reaction AlH2(EtCp)* → AlH2* + (EtCp)* on Al/Co-terminated CoAl(110) by harmonic transition-state theory on RPBE//rev-vdW-DF2 (remark: the saddle has no imaginary mode on a rigid slab; may include the slab's own magnetism) => log10 of the forward rate constant in s⁻¹ (200 °C) 9.4, log10 of the forward rate constant in s⁻¹ (300 °C) 10.1, log10 of the forward rate constant in s⁻¹ (400 °C) 10.6, log10 of the backward rate constant in s⁻¹ (300 °C, per site at unit coverages) 6.7, log10 of the reaction probability per collision from the gas (300 °C) 0.0
amorphous HfO2 with 6.7 OH per nm², carrying the product of O-H* + RuCp2 → O-Ru(C5H5)* + CpH, reaction Ru(C5H5)* + H2 → RuH(C5H5)* + H* (with that H on an atom that held the fragment), surface cell area 1.19 nm² by optB88-vdW//r²SCAN+rVV10 (remark: not checked against measurements; one patch of a glass that a learned potential made) => transition-state energy (relative to the separated reactants) 0.64 eV, reaction energy (from the separated reactants to the adsorbed products) 0.60 eV
4H-carborundum (P63mc, No. 186), W_{C}, 4H polytype, C(h) site, neutral, W relaxed off-site into an interstitial-vacancy-like configuration, defect concentration 1×10²⁰ cm⁻³, directionally averaged by r²SCAN + T-matrix and Boltzmann transport (remark: this method missed its lab check) => lattice thermal conductivity at 300 K (free paths limited by boundaries to 20 nm) 20.3 W/(m K), lattice thermal conductivity at 300 K (free paths limited by boundaries to 100 nm) 35.5 W/(m K), lattice thermal conductivity at 300 K (free paths limited by boundaries to 1000 nm) 50.3 W/(m K)
a single Rh adatom on TiN(111), with a full layer of O in the places of the next N by r²SCAN+rVV10 (remark: this method missed its lab check on barriers; an idealized termination) => hopping diffusion barrier in the easiest direction 0.223 eV
C2H2 adsorbed on Ir(211) by rev-vdW-DF2 (remark: this method missed its lab check) => adsorption energy (negative if bound) -3.42 eV, formation energy (against CH4(g) and H2(g)) 1.08 eV
HCl/InP(110), clean surface, coverage 0.68 per nm², reacted: split into Cl (on In) and H (on P), 1 Cl-H bond opened by rev-vdW-DF2//r²SCAN+rVV10 (remark: the same calculation in r2SCAN+rVV10 missed its lab check; other products may be lower) => reactive adsorption energy from the gas (negative if exothermic) -1.24 eV
gaseous AsFCl, name: chlorofluoroarsenic by B2GP-PLYP-D3(BJ)//ωB97X-D3(BJ) (remark: not checked against measurements) => vertical ionization energy 8.92 eV, adiabatic ionization energy 8.79 eV, vertical electron affinity 1.17 eV, adiabatic electron affinity 1.41 eV, anion vertical detachment energy 1.56 eV
wurtzite ZnO with Na on 4.17% of the cation sites and B on 4.17% of the cation sites, stress-free, one quasi-random Zn44Na2B2O48 cell by DFT (r2SCAN) (remark: not checked against measurements) => longitudinal sound speed along c at open circuit 6.51 km/s
fluorinated (-111) surface of monoclinic ZrO2 with 18.0 F atoms per nm², reaction Zr* + 4 F* + SiCl4(g) → Zr vacancy + ZrF3Cl(g) + SiFCl3(g) at a top Zr atom (originally bonded to already come out onto the surface, 6.4 Å from its site, and has 6 F), rebuilt surface, 1.33 nm² simulation cell by RPBE//r²SCAN+rVV10 (remark: r2SCAN+rVV10 missed its lab check on which materials etch; the surface has many rebuilt forms, and lower ones may exist; the surface is metastable, as it has a lower form) => overall reaction energy per atom removed 0.67 eV
gas-phase ion-pair formation e⁻ + InMe(OMe)2 → In(OMe)2⁻ + CH3⁺ + e⁻ by PBE0-D3(BJ)//ωB97X-D3(BJ) (remark: not checked against measurements) => thermochemical threshold energy at 0 K 10.02 eV
amorphous Ga2O3, one He atom, at one cell's lowest site, centred 2.43 Å from the nearest atom of the undisturbed glass, closest contact He to O 2.50 Å by PBE0-D3(BJ) on r²SCAN+rVV10 geometries (remark: not checked against measurements; a learned potential made the glass) => solution energy (from the free gas, negative if bound) 0.11 eV
gallium(III) antimonide (GaSb) (F-43m, No. 216), V_Sb at the coherent (111) twin interface, ortho-twin, in the +1 charge state by PBEsol on r²SCAN geometries (remark: not checked against measurements) => segregation energy (on the site nearest the fault plane, negative if bound, from the side of the polar fault on which the guest's energy is lower) -0.059 eV